Calculated properties

Y4HfGe3O14 (space group R-3m) / PBE0 / calculated smallest direct gap 6.132 eV